With DFT-r2SCAN, we obtain for a (101) slab of NbAl3 (I4/mmm, no. 139) (D022 structure, 17.5 Å slab, relaxed in the 1×1 cell, cut between atomic planes 0.87 Å apart, with Al outermost on both sides, on one of the slab's two faces, for the Nb atom 1.59 Å below the outermost atom) (remark: r2SCAN probably overstates the clean faces' magnetism) an outward displacement from the bulk site of 0.03 Å, a lateral displacement from the bulk site of 0.00 Å, a Bader charge of -0.38 e and a shortest Nb-Al distance of 2.721 Å.
Calculations on a (01-12) slab of Sc (P6_3/mmc, no. 194) (15.4 Å slab, relaxed in the 1×1 cell, cut between atomic planes 1.29 Å apart, for the Sc atom 0.50 Å below the outermost atom) with DFT-r2SCAN (remark: a lower, probably false magnetic state was set aside) yield an outward displacement from the bulk site of -0.05 Å, a lateral displacement from the bulk site of 0.03 Å and a shortest Sc-Sc distance of 3.14 Å.
Calculations on the B step (close-packed, with a triangular microfacet) on the (111) surface of Pt (Fm-3m, no. 225) (unreconstructed, one layer high, from the vicinal (331) surface with terraces 5.6 Å wide, for the Pt atom with 9 neighbours within 3.32 Å) with DFT-PBEsol yield an outward displacement from the bulk site (normal to the vicinal surface) of 0.03 Å, a mean change in its bond lengths from the bulk of -0.9 % and a centre of its occupied d states (relative to the Fermi level) of -2.83 eV.
Calculations on a (111) slab of LiF (Fm-3m, no. 225) (16.1 Å slab, relaxed in the 1×1 cell, cut between atomic planes 1.15 Å apart, with Li outermost on one side and F on the other, on the side cut with Li outermost, for the F atom 1.00 Å below the outermost atom) with DFT-r2SCAN (remark: a lower structure may be missing; may depend on the slab's thickness) yield an outward displacement from the bulk site of 0.06 Å, a lateral displacement from the bulk site of 0.00 Å, a Bader charge of -1.13 e, a shortest F-Li distance of 1.913 Å and an atomic magnetic moment of 0.01 μB.
With DFT-r2SCAN, we obtain for a (100) slab of GeO2 (P4_2/mnm, no. 136) (rutile-type structure, 17.7 Å slab, relaxed in the 1×1 cell, cut between atomic planes 0.50 Å apart, with O outermost on both sides, for the Ge atom 0.97 Å below the outermost atom) an outward displacement from the bulk site of -0.01 Å, a lateral displacement from the bulk site of 0.08 Å, a Bader charge of 2.45 e and a shortest Ge-O distance of 1.814 Å.
With DFT-PBEsol, we obtain for the step along [1-11] on the (110) surface of WSi2 (C11b structure, unreconstructed, one layer high, from the vicinal (4 3 -1) surface with terraces 13.7 Å wide, third lowest-energy edge termination in PBEsol at midway chemical potentials, whose least coordinated atom is W with 5 neighbours, with 1 fewer Si atom per period than the crystal and its terraces would have, for the Si atom with 7 neighbours within 3.13 Å) an outward displacement from the bulk site (normal to the vicinal surface) of -0.04 Å and a mean change in its bond lengths from the bulk of -0.1 %.
Calculations on a (10-10) slab of LiNbO3 (R3c, no. 161) (LiNbO3-type structure, 13.3 Å slab, relaxed in the 1×1 cell, cut between atomic planes 1.13 Å apart, with O outermost on both sides, on one of the slab's two faces, for the Li atom 0.72 Å below the outermost atom) with DFT-r2SCAN (remark: a lower magnetic state may have been missed; a lower structure may be missing; may depend on the slab's thickness) yield an outward displacement from the bulk site of 0.34 Å, a lateral displacement from the bulk site of 0.89 Å, a Bader charge of 0.92 e and a shortest Li-O distance of 1.887 Å.
With DFT-r2SCAN, we obtain for a (01-12) slab of TiSi2 (P6_222, no. 180) (C40 structure, 15.3 Å slab, relaxed in the 1×1 cell, cut between atomic planes 0.44 Å apart, with 1 Si per cell outermost on one side and 2 Si per cell on the other, on the side cut with 1 Si per cell outermost, for the outermost Si atom) (remark: r2SCAN probably overstates the clean faces' magnetism) an outward displacement from the bulk site of 0.17 Å, a lateral displacement from the bulk site of 0.72 Å, a Bader charge of -0.60 e and a shortest Si-Si distance of 2.417 Å.
With DFT-r2SCAN, we obtain for the (100) surface of Pt3Ti (Pm-3m) (L12 structure, 15.7 Å slab, relaxed in the 1×1 cell, cut between atomic planes 1.96 Å apart, with Pt and Ti outermost on one side and Pt on the other, on the side cut with Pt outermost, for the Pt atom 1.89 Å below the outermost atom) an outward displacement from the bulk site of -0.04 Å, a lateral displacement from the bulk site of 0.00 Å, a Bader charge of -0.45 e and a shortest Pt-Pt distance of 2.725 Å.
With DFT-PBEsol, we obtain for the step along [001] on the (110) surface of Ir (Fm-3m) (unreconstructed, one layer high, from the vicinal (650) surface with terraces 14.9 Å wide, for the Ir atom with 9 neighbours within 3.25 Å) an outward displacement from the bulk site (normal to the vicinal surface) of -0.04 Å, a mean change in its bond lengths from the bulk of -0.8 % and a centre of its occupied d states (relative to the Fermi level) of -3.20 eV.
With DFT-PBEsol, we obtain for the step along [010] on the (100) surface of W (Im-3m, no. 229) (unreconstructed, one layer high, from the vicinal (301) surface with terraces 4.7 Å wide, for the W atom with 13 neighbours within 3.28 Å) an outward displacement from the bulk site (normal to the vicinal surface) of 0.02 Å, a mean change in its bond lengths from the bulk of -0.5 % and a centre of its occupied d states (relative to the Fermi level) of -3.09 eV.
Calculations on a (010) slab of ZrSi2 (Cmcm, no. 63) (C49 structure, axes c < a < b, 22.3 Å slab, relaxed in the 1×1 cell, a cut that shares one atomic plane's atoms between the two sides, with Si outermost on both sides, for the Si atom 2.30 Å below the outermost atom) with DFT-r2SCAN yield an outward displacement from the bulk site of -0.07 Å, a lateral displacement from the bulk site of 0.00 Å, a Bader charge of -1.08 e and a shortest Si-Si distance of 2.297 Å.
With DFT-PBEsol, we obtain for a kink in the A step (close-packed, with a square microfacet) on the (111) surface of Al (Fm-3m, no. 225) (unreconstructed, from the vicinal (659) surface with kinks 9.9 Å apart and terraces 9.4 Å wide, for the Al atom with 8 neighbours within 3.41 Å) an outward displacement from the bulk site (normal to the vicinal surface) of -0.02 Å and a mean change in its bond lengths from the bulk of -0.2 %.
Calculations on a (0001) slab of Hf (P6_3/mmc, no. 194) (20.1 Å slab, relaxed in the 1×1 cell, cut between atomic planes 2.52 Å apart, for the outermost Hf atom) with DFT-r2SCAN (remark: r2SCAN probably overstates the clean faces' magnetism) yield an outward displacement from the bulk site of -0.08 Å, a lateral displacement from the bulk site of 0.00 Å, a Bader charge of -0.15 e, a shortest Hf-Hf distance of 3.009 Å and an atomic magnetic moment of 0.43 μB.
Calculations on a (101) slab of TiO2 (I4_1/amd, no. 141) (anatase structure, 17.6 Å slab, relaxed in the 1×1 cell, cut between atomic planes 1.18 Å apart, with O outermost on both sides, for the O atom 0.64 Å below the outermost atom) with DFT-r2SCAN (remark: may depend on the slab's thickness) yield an outward displacement from the bulk site of 0.21 Å, a lateral displacement from the bulk site of 0.14 Å, a Bader charge of -1.22 e and a shortest O-Ti distance of 1.971 Å.
Calculations on the (111) surface of PbTe (Fm-3m) (18.9 Å slab, relaxed in the 1×1 cell, cut between atomic planes 1.89 Å apart, with Te outermost on one side and Pb on the other, on the side cut with Te outermost, for the outermost Te atom) with DFT-r2SCAN (remark: may depend on the slab's thickness) yield an outward displacement from the bulk site of 0.25 Å, a lateral displacement from the bulk site of 0.00 Å, a Bader charge of -0.48 e and a shortest Te-Pb distance of 3.06 Å.
With DFT-r2SCAN, we obtain for a (111) slab of BP (F-43m, no. 216) (18.3 Å slab, relaxed in the 1×1 cell, cut between atomic planes 1.96 Å apart, with B outermost on one side and P on the other, on the side cut with B outermost, for the B atom 2.42 Å below the outermost atom) (remark: may depend on the slab's thickness) an outward displacement from the bulk site of -0.02 Å, a lateral displacement from the bulk site of 0.00 Å, a Bader charge of 0.54 e, a shortest B-P distance of 1.956 Å and an atomic magnetic moment of 0.04 μB.
Calculations on a (111) slab of Cu3Pt (Pm-3m, no. 221) (L12 structure, 17.0 Å slab, relaxed in the 1×1 cell, cut between atomic planes 2.13 Å apart, with Cu and Pt outermost on both sides, for the Pt atom 0.01 Å below the outermost atom) with DFT-r2SCAN yield an outward displacement from the bulk site of -0.03 Å, a lateral displacement from the bulk site of 0.00 Å, a Bader charge of -0.65 e and a shortest Pt-Cu distance of 2.58 Å.
Calculations on the A step (close-packed, with a square microfacet) on the Ti-ended (111) surface of TiN (Fm-3m, no. 225) (unreconstructed, one layer high, from the vicinal (112) surface with terraces 6.9 Å wide, lowest-energy edge termination in PBEsol at midway chemical potentials, whose least coordinated atom is N with 3 neighbours, with 1.3 more N atoms per period than the crystal and its terraces would have, for the Ti atom with 5 neighbours within 2.53 Å) with DFT-PBEsol yield an outward displacement from the bulk site (normal to the vicinal surface) of 0.05 Å, a mean change in its bond lengths from the bulk of -2.2 % and a centre of its occupied d states (relative to the Fermi level) of -3.38 eV.
Calculations on a (111) slab of InP (F-43m, no. 216) (20.5 Å slab, relaxed in the 1×1 cell, cut between atomic planes 2.56 Å apart, with In outermost on one side and P on the other, on the side cut with P outermost, for the outermost P atom) with DFT-r2SCAN (remark: may depend on the slab's thickness) yield an outward displacement from the bulk site of -0.07 Å, a lateral displacement from the bulk site of 0.00 Å, a Bader charge of -0.74 e, a shortest P-In distance of 2.519 Å and an atomic magnetic moment of 0.14 μB.
Calculations on a (100) slab of Si2N2O (Cmc2_1, no. 36) (sinoite structure, axes c < b < a, 17.8 Å slab, relaxed in the 1×1 cell, a cut that shares one atomic plane's atoms between the two sides, with O outermost on both sides, for the N atom 1.34 Å below the outermost atom) with DFT-r2SCAN (remark: may depend on the slab's thickness; the clean faces are a reconstruction, which may need heat to form; the slab may have begun to change phase, so it may depend on the thickness) yield an outward displacement from the bulk site of 0.02 Å, a lateral displacement from the bulk site of 0.55 Å, a Bader charge of -2.31 e and a shortest N-Si distance of 1.714 Å.
Calculations on the A step (close-packed, with a square microfacet) on the (111) surface of Ni (Fm-3m, no. 225) (unreconstructed, one layer high, from the vicinal (112) surface with terraces 5.7 Å wide, for the Ni atom with 9 neighbours within 2.94 Å) with DFT-PBEsol yield an outward displacement from the bulk site (normal to the vicinal surface) of -0.04 Å, a mean change in its bond lengths from the bulk of -1.1 %, a centre of its occupied d states (relative to the Fermi level) of -1.87 eV and an atomic magnetic moment of 0.70 μB.
Calculations on a (100) slab of ZrO2 (P4_2/nmc, no. 137) (tetragonal structure, 18.0 Å slab, relaxed in the 1×1 cell, cut between atomic planes 1.80 Å apart, with Zr and O outermost on both sides, for the O atom 0.06 Å below the outermost atom) with DFT-r2SCAN (remark: may depend on the slab's thickness) yield an outward displacement from the bulk site of 0.11 Å, a lateral displacement from the bulk site of 1.02 Å, a Bader charge of -1.32 e and a shortest O-Zr distance of 2.032 Å.
With DFT-r2SCAN, we obtain for a (001) slab of Mo2C (Pbcn, no. 60) (ζ-Fe2N-type structure, axes a < c < b, 15.6 Å slab, relaxed in the 1×1 cell, a cut that shares one atomic plane's atoms between the two sides, with C outermost on both sides, for the Mo atom 0.81 Å below the outermost atom) an outward displacement from the bulk site of -0.09 Å, a lateral displacement from the bulk site of 0.23 Å, a Bader charge of 0.62 e and a shortest Mo-C distance of 2.012 Å.